Computed values

compound & space group & system & functional & surface energy [J/m²] \\
\hline
LaNiSi2 & R-3m & (11-20) surface, 7.8 Å film & PET-OMat-S (machine-learned potential) & 1.2 \\